Simulation summary

With r2SCAN on r2SCAN+rVV10 geometries, we obtain for a C atom (bonded to 3 H and C; one of 3 alike) of intact adsorbed NEt3 on amorphous HfO2 with 6.7 OH per nm² (coverage 0.84 per nm²) (remark: one small patch, and a learned potential made the glass) a Bader atomic charge q(C) in the electronic ground state of -0.02 e, a q_Bader(C) with the core hole (hole charge included) of -1.13 e, a number of electrons gained by the adsorbate on core-hole formation from Bader analysis, which overestimates the charge transfer of 0.09 and an initial-state ΔBE(C 1s) range across like atoms (max − min) of 0.34 eV.